First-principles data

With r²SCAN+U, we obtain for orthorhombic CeAcSc₂O₆ (space group Pmc2₁) a theoretical direct gap Eg^dir of 1.75 eV.